Crystal; System; Method; Remark; Result
atomic Cu adsorbed on Al/Cu-terminated θ-CuAl2(101); -; rev-vdW-DF2; -; "Bader net charge Q_ads -0.99 e; work function shift on adsorption at 1 adsorbate per 1.41 nm² 0.00 eV; maximum harmonic vibrational wavenumber of the adsorbate 162 cm⁻¹"
Ni(cyclo[CCHCHCHCH])* on Al-terminated NiAl(100); -; rev-vdW-DF2; -; "Bader net charge Q_ads -3.30 e; work function shift on adsorption at 1 adsorbate per 1.0 nm² -0.27 eV; maximum harmonic vibrational wavenumber of the adsorbate 3077 cm⁻¹"
SiH₃SiHSiH₃ adsorbed on the Co/Si-terminated (100) surface of CoSi precovered with 0.6 iPr-dad per nm²; 1.56 nm² cell, iPr-dad: 1,4-diisopropyl-1,4-diazabutadiene; rev-vdW-DF2; -; "Bader net charge Q_ads -0.06 e; work function shift upon adsorption 0.15 eV; maximum harmonic vibrational wavenumber of the adsorbate 2142 cm⁻¹"
CH₂OH on C₆H₆-precovered Mo(321) (1.2 C₆H₆/nm²); periodic surface cell of 1.67 square nanometres; rev-vdW-DF2; -; "Bader net charge Q_ads -0.48 e; work function shift upon adsorption -0.07 eV; maximum harmonic vibrational wavenumber of the adsorbate 3141 cm⁻¹"
SiH3Cl adsorbed on Si-terminated MnP-type RhSi(011) (axes b < a < c) precovered with 4.4 PF3 per nm²; periodic surface cell of 1.58 square nanometres; rev-vdW-DF2; an adsorbed state may be short-lived; "Bader net charge Q_ads 0.03 e; work function shift upon adsorption -0.30 eV; maximum harmonic vibrational wavenumber of the adsorbate 2204 cm⁻¹"
TaCl₅ adsorbed on the Si-terminated TaSi₂(101̄2) surface precovered with 11.8 Si atoms/nm²; periodic surface cell of 1.53 square nanometres; rev-vdW-DF2; a ligand has nearly left the adsorbed molecule; "Bader net charge Q_ads -0.55 e; work function shift upon adsorption 0.09 eV; maximum harmonic vibrational wavenumber of the adsorbate 379 cm⁻¹"
atomic N on mono-F-terminated Si(111); 0.87 adsorbates per nm²; r2SCAN+rVV10; "an idealized termination; some Bader basins are ill defined"; sum of the net atomic Bader charges over the adsorbate -2.40 e
adsorbed CH₂ on Si-terminated CoSi₂(111) carrying 2.7 pre-adsorbed Co per nm²; periodic surface cell of 1.12 square nanometres; rev-vdW-DF2; -; "Bader net charge Q_ads -0.88 e; work function shift upon adsorption -0.10 eV; maximum harmonic vibrational wavenumber of the adsorbate 3036 cm⁻¹"
SiF₄ adsorbed on an α-cristobalite SiO₂(101) slab carrying 4.9 F per nm²; coverage 0.61 × 10¹⁴ cm⁻², molecular state; r2SCAN+rVV10; -; "sum of the net atomic Bader charges over the adsorbate -0.01 e; vacuum energy level shift on adsorption -0.03 eV"
Ti(NMe2)4 adsorbed on bare rutile TiO2(110); coverage 0.87 × 10¹⁴ cm⁻², molecular state; r2SCAN+rVV10; "partly dissociated, with a bond stretched by over 18%; at best metastable, as a reacted form is lower in r2SCAN+rVV10"; "sum of the net atomic Bader charges over the adsorbate 0.27 e; vacuum energy level shift on adsorption -1.09 eV"
Si₂Cl₆ adsorbed on Ni/Si-terminated NiSi(111) precovered with 1.9 (EtCp) per nm²; periodic surface cell of 1.54 square nanometres; rev-vdW-DF2; -; "Bader net charge Q_ads -0.04 e; work function shift upon adsorption 0.07 eV; maximum harmonic vibrational wavenumber of the adsorbate 588 cm⁻¹"
SiMe3(NMe2) adsorbed on β-Si3N4(10-10) with 4.5 NH2 and 4.5 NH per nm²; coverage 0.76 × 10¹⁴ cm⁻², molecular state; r2SCAN+rVV10; -; "sum of the net atomic Bader charges over the adsorbate 0.00 e; vacuum energy level shift on adsorption -0.17 eV"